Task: estimate the r2SCAN result for diffusion of the interstitial F along the coherent interface of C54 TiSi2(001) with O-terminated α-quartz SiO2(0001) (matched at 1:1 surface cells, rotated by 0.1°, SiO2 strained by -2.9% and -3.4%, with a the shortest axis and c the longest) (remark: this method missed its lab check; an idealized interface; some host atoms leave their sites in the lowest form).
Answer: lowest activation energy for migration along the boundary minus that in the bulk 1.35 eV and migration barrier in the easiest direction minus the bulk's, plus the segregation energy -2.39 eV

Task: estimate the PBEsol result for substitutional Mo–V_Al pair diffusion along the Σ3 (111)[1-10] symmetric tilt grain boundary in CsCl-type IrAl (remark: not checked against measurements; not relaxed in its magnetic state).
Answer: lowest activation energy for migration along the boundary minus that in the bulk -1.66 eV and migration barrier in the easiest direction minus the bulk's, plus the segregation energy -2.49 eV

Task: estimate the RPBE result for diffusion of the pair of substitutional Cl and a vacancy on N sites along the (11-21) twin boundary in WC-type TaN (remark: not checked against measurements; not relaxed in its magnetic state).
Answer: lowest activation energy for migration along the boundary minus that in the bulk -0.04 eV and migration barrier in the easiest direction minus the bulk's, plus the segregation energy -3.97 eV